Simulation summary

RuNiF7 (Imma, no. 74) was studied in r2SCAN+U, where its E_form equals -2.06 eV atom⁻¹.
Within r2SCAN+U, NaCaFeF6 (P-31c) is found to have a density of 3.17 g/cm3 and an E_compound − E_competing phases of 14 meV/atom.
La2PI2 (P-3m1) was studied in r2SCAN+rVV10, where its cell volume per atom equals 35.3 A^3/atom.
Cd(OH)2 (P-3m1) was studied in r2SCAN+D3, where its E_form equals -1.18 eV atom⁻¹. Experiment gives it a formation enthalpy of -133.26 kcal/mol (298 K).
CuMn2F6 (P21/c) was studied in r2SCAN+U, where its computed lowest direct bandgap equals 0.84 eV.
Within r²SCAN, TiRhGe (P-62m) is found to have a density of 8.20 g/cm3, an E_compound − E_competing phases of 21 meV/atom, a cohesion energy of 5.47 eV atom⁻¹ and an electronic density of states at the Fermi level N(EF) of 0.84 per eV per atom.
Within r2SCAN+U+rVV10, Fe4PbAs10O22 (P-1, no. 2) is found to have a computed bandgap of 1.97 eV.
Within PBEsol, Mn4ZnS8 (F-43m, no. 216) is found to have a computed lowest direct bandgap of 0.32 eV.